Computed values

rev-vdW-DF2 gives the reaction MoCl4* → MoCl3* + Cl* on Mo(110) precovered with 8.0 Cl per nm² (1.12 nm² cell) (remark: the barrier may be far too high, as the path may not begin at the reactant's lowest pose) a TS Mo···Cl distance (bond cleavage) of 2.75 Å, a modulus of the imaginary harmonic frequency of the transition structure on a rigid slab of 76 cm⁻¹, a q_Bader(ads) at the TS of -1.05 e and a ZPE correction to the forward barrier of -0.02 eV.